Simulation summary

crystal & case & theory & potential energy gained by the system at time 11.62 fs [eV] & potential energy gained by the system at time 23.69 fs [eV] & potential energy gained by the system at time 41.23 fs [eV] & potential energy gained by the system at time 63.87 fs [eV] & potential energy gained by the system at time 89.97 fs [eV] & potential energy gained by the system at time 117.18 fs [eV] \\
\hline
Cl/Si(111) with one Cl atop every surface Si atom & recoil ejection of Cl from the surface, kick 25° from the outward normal at a random open azimuth to the Cl atom, which has 1 Cl-Si bond to the surface and is outermost, 1.15 nm² cell at 0 K, one trajectory after a recoil of 5.496 eV & r2SCAN molecular dynamics & 1.15 & 2.32 & 3.46 & 4.17 & 4.30 & 4.14 \\